Task: estimate the RPBE result for Pd transport along the Σ11 (113)/[1-10] symmetric tilt grain boundary in face-centred cubic Rh (remark: the same calculation in r2SCAN missed its lab check).
Answer: ΔE_seg (reference: most stable solute site in bulk Rh, negative = segregation favored) -0.16 eV